First-principles data

Q: What does PBEsol at r2SCAN's lattice give for the complex formed by a substitutional N impurity at the O site and a substitutional F impurity at the O site (NO–FO) in sapphire (alumina) (C1 geometry, q = 0)?
A: The mean separation of the defect's nitrogen atom from 4 neighbouring aluminum atoms is 1.861 angstrom and the mean separation of the defect's fluorine atom from 2 neighbouring aluminum atoms is 1.895 angstrom.